Computed values

r2SCAN predicts that the P_Si–C_Si pair in 4H-silicon carbide (4H polytype, charge +1, C1 symmetry, local vibrational mode: the 5th highest of 7, mostly of atoms other than the defect's C and P, in a phonon gap) (remark: its lab check passed, but had no case like this) has a Δω_harm (¹²C→¹³C at defect C) of -1.5 cm^-1.